Calculated properties

Formula, Symmetry, Functional, Remark, Result
YZnSbO, "P4/nmm, tetragonal", r2SCAN meta-GGA, -, hole mass (harmonic mean over directions) 0.311 m_e
ZnPb3O4, "Pmm2, orthorhombic", MS-PBEl, doubtful, hole mass (harmonic mean over directions) 1.416 m_e
AlInGa2As3Sb, Amm2, HSE06 hybrid DFT, -, hole mass (harmonic mean over directions) 0.113 m_e
Na2PtI4Br2, "P-1, triclinic", rVV10, -, hole mass (harmonic mean over directions) 0.585 m_e; shear modulus (Hill average) 7.54 GPa; Young's modulus (Hill average) 19.85 GPa; highest zone-centre vibration of the computed cell 198.0 cm⁻¹; energy of mixing from Na2PtI6 and Na2PtBr6 in the R-3 structure 5.763 meV/atom; Poisson's ratio (Hill average) 0.316
In2GaAlSb3As, "P1, triclinic", r2SCAN meta-GGA, -, hole mass (harmonic mean over directions) 0.085 m_e; highest zone-centre vibration of the computed cell 326.8 cm⁻¹; energy of mixing from In3AlSb3As and Ga3AlSb3As in the Cm structure 2.499 meV/atom
BaGe2O5, "C2/c, monoclinic", r2SCAN meta-GGA, doubtful, hole mass (harmonic mean over directions) 3.202 m_e
Ba3Hf2SnO9, P-3m1, DFT (PBEsol), doubtful, hole mass (harmonic mean over directions) 1.177 m_e
Al5P3As2, "Imm2, orthorhombic", DFT (PBEsol), -, hole mass (harmonic mean over directions) 0.329 m_e; shear modulus (Hill average) 43.25 GPa; Young's modulus (Hill average) 110.1 GPa; Poisson's ratio (Hill average) 0.273; Vickers hardness (empirical estimate) 6.530 GPa
CdNiC2O6, R-3, r²SCAN+rVV10, -, hole mass (harmonic mean over directions) 1.799 m_e; largest spin moment on one atom 1.711 μB
NaCa2AgBr6, R3, DFT (PBEsol), doubtful, hole mass (harmonic mean over directions) 3.301 m_e
SrCaMgPBi, "Cmc2_1, orthorhombic", DFT (PBEsol), -, hole mass (harmonic mean over directions) 0.291 m_e; shear modulus (Hill average) 23.94 GPa; Young's modulus (Hill average) 59.43 GPa; highest zone-centre vibration of the computed cell 303.0 cm⁻¹; Poisson's ratio (Hill average) 0.241; longitudinal speed of sound in a polycrystal 3.916 km/s
NaInH4, "Cmcm, orthorhombic", GAM, doubtful: it relaxed to a cell whose proportions differ from the given one's by over 8%, hole mass (harmonic mean over directions) 1.310 m_e